| Compound | Symmetry | Method | Result |
|---|---|---|---|
| NiAs-type CrSb | P63/mmc | DFT-r2SCAN | abs(m_spin) on Cr (SOC) 3.24 Bohr magnetons |
| KCoUN3 | P2_1/m, #11 | DFT-r2SCAN | abs(m_spin) on Co (SOC) 1.59 Bohr magnetons |
| RaEuCuFeO5 | P4mm, #99 | r2SCAN+U | abs(m_spin) on Eu (SOC) 5.99 Bohr magnetons; abs(m_spin) on Cu (SOC) 0.50 Bohr magnetons; abs(m_spin) on Fe (SOC) 3.70 Bohr magnetons |
| Pu3Br3Cl5 | P-62m, #189 | r2SCAN+rVV10 | abs(m_spin) on Pu (SOC) 4.86 Bohr magnetons |
| MnSn2Cl6 | P42/mnm | r2SCAN+U+rVV10 | abs(m_spin) on Mn (SOC) 4.49 Bohr magnetons |
| Hg3MnO2F6 | P-3m1, #164 | r2SCAN+U+rVV10 | abs(m_spin) on Mn (SOC) 2.52 Bohr magnetons |
| C17H11Cl2CuHgN5 | P-1 | r2SCAN+rVV10 | abs(m_spin) on Cu (SOC) 0.63 Bohr magnetons |
| HfNi4Pd | F-43m, #216 | DFT-r2SCAN | abs(m_spin) on Ni (SOC) 0.28 Bohr magnetons; net μ_spin (SOC) 0.90 μB per formula unit |
| EuTh4As5 | C2/m, #12 | r2SCAN+rVV10 | abs(m_spin) on Eu (SOC) 6.67 Bohr magnetons |
| RbAuPaTe3 | Cmcm, #63 | r2SCAN+rVV10 | abs(m_spin) on Pa (SOC) 0.98 Bohr magnetons |
| Np2Au3Al4Si2 | Cmmm, #65 | DFT-r2SCAN | abs(m_spin) on Np (SOC) 3.54 Bohr magnetons; net μ_spin (SOC) 7.78 μB per formula unit |
| CsCm2Ti2NbO10 | Cm, #8 | DFT-r2SCAN | abs(ms) on Cm (SOC) 6.28 Bohr magnetons |
| Ac2MgRhO6 | P2_1/c, #14 | DFT-r2SCAN | abs(m_spin) on Rh (SOC) 0.51 Bohr magnetons; net μ_spin (SOC) 0.98 μB per formula unit |
| UCrC2 | Pnma, #62 | DFT-r2SCAN | abs(m_spin) on Cr (SOC) 1.48 Bohr magnetons |
| PuFeC2 | P4/nmm, #129 | DFT-r2SCAN | abs(m_spin) on Pu (SOC) 3.76 Bohr magnetons; abs(m_spin) on Fe (SOC) 2.34 Bohr magnetons |
| Sc12Co6Sn | Im-3, #204 | DFT-r2SCAN | abs(m_spin) on Co (SOC) 0.71 Bohr magnetons; net μ_spin (SOC) 0.60 μB per formula unit |